Simulation summary

Within PBEsol ΔSCF on r2SCAN+rVV10 geometries, a Cl atom (bonded to Al, and to Ru of the surface) of intact adsorbed AlMe2Cl on bare Ru(0001) (coverage 0.99 per nm²) (remark: not checked against measurements; at best metastable, as a reacted form is lower) is found to have a core-level Cl 2p3/2 binding-energy shift (relative to Cl bonded to Al in gaseous AlMe2Cl, after adding the adsorbate-free surface's work function) of -1.23 eV.

A Cl atom (bonded to 2 Hf of the surface) of reacted SiMe3Cl (split into C3H9Si (on O) and Cl (on Hf)) on clean (001)-oriented monoclinic HfO2 surface (coverage 0.95 per nm²) was studied in r2SCAN ΔSCF on r2SCAN+rVV10 geometries (remark: not checked against measurements; the surface is metastable, as it has a lower form; other products may be lower), where its Cl 2p3/2 binding energy shift relative to Cl bonded to Si in gas-phase trimethylchlorosilane equals -0.98 eV, its initial-state part of the Cl 2p3/2 shift (relative to Cl bonded to Si in gaseous SiMe3Cl) equals 0.59 eV and its final-state (screening) part of the Cl 2p3/2 shift (relative to Cl bonded to Si in gaseous SiMe3Cl) equals -1.57 eV.